DFT results

Compound & Symmetry & System & Theory & Remark & Result \\
\hline
CaInAlSe$_4$ (calcium indium aluminum selenide) & I$\bar{4}$ & -1% isotropic strain within the (100) plane & OFR2 & - & V/N 27.4 Å^3/atom \\
Mn2Pd4SiGe & Amm2 & spins alternating (010) planes & DFT (PBEsol) & - & V/N 14.4 Å^3/atom \\
PN9 & R-3 & - & DSH & - & calculated lowest direct bandgap 6.370 eV \\
intermetallic TiCo & Pm$\bar{3}$m & +2% biaxial strain in (110), no Poisson relaxation & BEEF-vdW & - & net spin moment 0.46 Bohr magnetons per atom \\
2H-ScCuO$_2$ & - & shear strain of +4.5% between the [11$\bar{2}$0] and [1$\bar{1}$00] directions & DFT (PBEsol) & - & elastic strain energy 5.812 meV/atom; σ$_{shear}$ 3.288 GPa \\
intermetallic Fe$_2$Co$_3$MnNi$_2$ & Cmmm & - & DFT (LDA) & not the ground state; doubtful & V/N 10.1 Å^3/atom \\
intermetallic Au$_3$Sn & Fm$\bar{3}$m & - & DFT (r2SCAN) & - & V/N 19.5 Å^3/atom \\
intermetallic Cr$_3$FeCo$_4$ & I4/mmm & - & DFT (r2SCAN) & doubtful: the cell isn't fully relaxed & DOS within ~0.4 eV of E$_F$ 0.952 states/eV per atom; spin polarisation near the Fermi level -33.92 %; maximum site-projected spin moment 2.648 Bohr magnetons \\